## (0001) surface of wurtzite CoO bearing 5.7 bridging OH groups per square nanometre, representing cobalt native oxide, reaction MoCl5 → MoCl4* + Cl* at a full inhibitor layer of aniline (bound by aniline + OH* → C6H6N* + H2O; 3.6 per nm²), 1.40 nm² supercell
optB88-vdW//r2SCAN+rVV10 results
remark: not checked against measurements; its electronic state is in doubt; the top may be a constrained point on the way into the layer; this method nearly closes the oxide's gap
apparent barrier (transition state vs. separated reactants): -1.24 eV
transition-state energy difference between the inhibited and uninhibited surfaces (inhibited − uninhibited, each at its best site): 2.72 eV

## interstitial C near the interface of SiO2 on the polar faces of 4H-SiC, 6.1 Å into the 4H-SiC from interface 2, the C face, (000-1), of 4H-SiC against SiO2, bonded to 1 C + 2 Si at charge +2, bonded to 4 Si at charge -2
TASK results
remark: one site in one model; shallow levels aren't counted; a lower state of another sort isn't counted; the defect moves or rebonds away from this site
stable charge state q at E_F = E_V (4H-SiC): 2 e
stable charge state at the CBM of 4H-SiC: -2 e

## wurtzite-structure Al0.67Sc0.33N with 8.33% of its cation sites occupied by Gd, zero stress, one Al28Sc16Gd4N48 special quasirandom structure (SQS), single-domain
r²SCAN results
remark: the same calculation in r2SCAN+rVV10 missed its lab check
piezoelectric charge coefficient (d33): 22.6 pm/V
piezoelectric charge coefficient (d31): -8.5 pm/V
piezoelectric charge coefficient (d15): -3.1 pm/V
effective d33,f of a film clamped by its substrate, along c: 11.85 pm/V

## aluminium nitride, silicon incorporated on the aluminum sublattice (Si_Al), charge -1, atom: Al with 4 N at 1.90 to 2.00 Å and 1 Si at 2.45 Å, 2.5 Å from the defect
PBEsol ΔSCF on r2SCAN geometries results
remark: such values missed their lab check, which had only other elements
Al 2p core-level shift relative to the perfect crystal: -0.84 eV

## an isolated pair of neutral Mn and Sn atoms, lowest electronic state found, classical scattering by the repulsive part of the potential, Sn striking Mn at rest, by laboratory energy
scalar-relativistic r2SCAN results
remark: not checked against measurements
nuclear stopping cross section per target atom at a projectile energy of 316 eV: 617 eV Å²
nuclear stopping cross section per target atom at a projectile energy of 948 eV: 1130 eV Å²
nuclear stopping cross section per target atom at a projectile energy of 3161 eV: 1980 eV Å²
nuclear stopping cross section per target atom at a projectile energy of 9482 eV: 3150 eV Å²

## HfO2:Y,Ta (3.12 and 3.12 cat%, respectively) in the monoclinic P21/c phase, stress-free, Hf30YTaO64 SQS supercell, one configuration
HSE06 results
remark: not checked against measurements
mean optical dielectric constant: 4.28

## hexagonal La2O3 [P-3m1], interstitial O, charge -1, spin 1/2, about C2h symmetry, nucleus: La with 7 O at 2.27 to 2.80 Å, 4.89 Å from the atom with the most spin, mean of 4 alike
HSE06 results
remark: this charge is never the stable one; the isotropic part lacks core polarization
¹³⁹La A-tensor principal component (smallest in magnitude): 1.80 MHz
middle eigenvalue of the ¹³⁹La hyperfine interaction tensor (ordered by absolute value): 1.83 MHz
principal ¹³⁹La hyperfine coupling of largest magnitude: 3.58 MHz

## Pca2_1 Hf0.5Zr0.5O2 (001) slab in vacuum (12 cation layers), polar axis [001], Hf planes alternating with Zr planes, adsorbed F⁻ (positive face) and F on O sites (negative face), each at a coverage of 1 per 26 Å²
one-shot HSE06 on r2SCAN+rVV10 orbitals and geometries results
remark: not checked against measurements; the k-mesh can miss a band edge
depth of the bulk conduction band minimum below the vacuum level of the positive polar face: 1.84 eV
depth of the bulk conduction band minimum below the vacuum level of the negative polar face: 2.30 eV